Simulation summary

Q: What does PBEsol give for rhombohedral PbRu2SnO6 (No. 146) (remark: doubtful: it includes the strain energy of another functional's geometry)?
A: The formation energy per atom is -1.03 eV atom⁻¹.

Task: estimate the r²SCAN result for monoclinic Zn8Se2Te3S3 (No. 6) (remark: doubtful: it includes the strain energy of another functional's geometry).
Answer: formation energy per atom -0.74 eV atom⁻¹

Q: What does PBEsol give for Li2SrNb2Se7 (I4/mmm)?
A: The formation energy per atom is -0.88 eV atom⁻¹.

Q: What does optB88-vdW give for orthorhombic W2Se3Te (No. 44) (Imm2 ordered phase, 29% dissimilar pairs)?
A: The formation energy per atom is -0.38 eV atom⁻¹.

Q: What does rSCAN give for cubic GeSn7 (No. 215) (remark: doubtful: it includes the strain energy of another functional's geometry)?
A: The formation energy per atom is 0.02 eV atom⁻¹.

Q: What does r²SCAN give for hexagonal ZrMoO2 (No. 174) (remark: doubtful: it includes the strain energy of another functional's geometry)?
A: The formation energy per atom is -1.83 eV atom⁻¹.

Q: What does r²SCAN give for monoclinic Pd2GeSi (No. 4) (remark: doubtful: it relaxed to a cell whose proportions differ from the given one's by over 8%)?
A: The formation energy per atom is -0.31 eV atom⁻¹.

Q: What does PBEsol give for Fe2CoPtNi4 (Pmmm)?
A: The formation energy per atom is -0.12 eV atom⁻¹.

Q: What does PBE give for Sr2FeH6 (Fm-3m)?
A: The formation energy per atom is -0.50 eV atom⁻¹.

Task: estimate the PET-MAD-S 1.6 (machine-learned potential) result for rhombohedral Ta2NbW2C5 (No. 166).
Answer: formation energy per atom -0.34 eV atom⁻¹

Task: estimate the r²SCAN result for tetragonal Li2FeTe2 (No. 115) (ferromagnetic) (remark: doubtful: it includes the strain energy of another functional's geometry).
Answer: formation energy per atom -0.65 eV atom⁻¹

Q: What does LDA give for B2 WMo (Pm-3m)?
A: The formation energy per atom is -0.01 eV atom⁻¹.

Q: What does RPBE+D3 give for monoclinic Zn2Sn2Se3Te3 (No. 8) (remark: doubtful: it includes the strain energy of another functional's geometry)?
A: The formation energy per atom is -0.22 eV atom⁻¹.

Q: What does PBEsol give for rhombohedral YScB2S6 (No. 148)?
A: The formation energy per atom is -1.14 eV atom⁻¹.

Task: estimate the PBE result for trigonal NiCuIn3 (No. 156).
Answer: formation energy per atom -0.07 eV atom⁻¹

Task: estimate the LDA result for trigonal NiCo2Sn2 (No. 156).
Answer: formation energy per atom -0.11 eV atom⁻¹

Q: What does LDA give for orthorhombic RuNiCu (No. 42) (remark: doubtful: it includes the strain energy of another functional's geometry)?
A: The formation energy per atom is 0.36 eV atom⁻¹.

Q: What does PBEsol give for B2 CoAl?
A: The formation energy per atom is -0.61 eV atom⁻¹.
In experiments on it, the formation enthalpy is -26.4 kcal/mol (CsCl type).

Q: What does r²SCAN give for SrAl2TiO6 (P4/mmm)?
A: The formation energy per atom is -2.88 eV atom⁻¹.

Task: estimate the PBE result for monoclinic Cs4AgF5 (No. 12).
Answer: formation energy per atom -2.27 eV atom⁻¹

Task: estimate the rev-vdW-DF2 result for tetragonal GeSi5N8 (No. 82).
Answer: formation energy per atom -0.95 eV atom⁻¹

Q: What does r²SCAN+D3(BJ) give for tetragonal SnCdO2 (No. 99)?
A: The formation energy per atom is -1.15 eV atom⁻¹.

Task: estimate the PBE+U result for cubic Co3As4O6F6 (No. 217).
Answer: formation energy per atom -1.94 eV atom⁻¹

Q: What does SCAN give for cubic SrBaHf2O6 (No. 225) (remark: doubtful: it includes the strain energy of another functional's geometry)?
A: The formation energy per atom is -3.74 eV atom⁻¹.